First-principles data

| Formula | System | Functional | Remark | Result |
|---|---|---|---|---|
| NH adsorbed on Al/Co-terminated CoAl(110) precovered with 14.3 Al per nm² | 0.91 nm² cell | rev-vdW-DF2 | - | closest N(ads)–Al(surf) contact 1.91 Å; d(N–H) in the adsorbate 1.03 Å |
| CH3NH/D0_23-ZrAl3(110) (Al-terminated) | - | rev-vdW-DF2 | - | closest N(ads)–Al(surf) contact 1.99 Å; d(C–H) in the adsorbate 1.10 Å; d(C–N) in the adsorbate 1.49 Å; d(N–H) in the adsorbate 1.03 Å |
| HNMe2 adsorbed on bare α-Al2O3(1-102) | adsorbed as the whole molecule, 0.82 per square nanometre | r2SCAN+rVV10 | - | shortest bond length between an N atom of the adsorbate and an Al atom of the surface 2.00 Å; closest H···O hydrogen-bonding contact, adsorbate N-H as donor 1.86 Å; largest C-N bond length change, adsorbed minus free molecule 0.024 Å; largest N-H bond length change, adsorbed minus free molecule 0.024 Å; largest C-H bond length change, adsorbed minus free molecule -0.014 Å |
| tmeda adsorbed on Al-terminated NiAl(100) | tmeda: tetramethylethylenediamine | rev-vdW-DF2 | - | closest N(ads)–Al(surf) contact 2.24 Å; longest C-N bond length in the adsorbate 1.50 Å; adsorbate C–C bond length 1.53 Å |
| adsorbed N(CH3)2 on Al-terminated Al3Ti(110) carrying 11.4 pre-adsorbed C per nm² | 1.4 nm² surface supercell | rev-vdW-DF2 | the surface itself rearranges; an adsorbed state may be short-lived; may include a further rebuilding of the surface | closest N(ads)–Al(surf) contact 2.00 Å; d(C–H) in the adsorbate 1.10 Å; d(C–N) in the adsorbate 1.48 Å |